DFT results

- diamond cubic Si, single vacancy neighboring the H interstitial (V<sub>Si</sub>–H<sub>i</sub>), charge -1, C3v symmetry, local vibrational mode: the 2nd highest of 2, a bend or wag of H across its bond to Si, 2-fold degenerate: RPBE at r²SCAN's lattice (remark: the ground state's spin is unsure) vibrational wavenumber in the harmonic approximation using a cell with 64 sites and a single k point 516 cm-1
- alpha-quartz SiO2 [P3221], Zr on Si's site next to interstitial H, charge -1, C1 symmetry, local vibrational mode: the highest of 4, mainly a stretch of Zr-H: r2SCAN harmonic frequency 1627 cm-1, vibrational wavenumber in the harmonic approximation using a cell with 72 sites and a single k point 1607 cm-1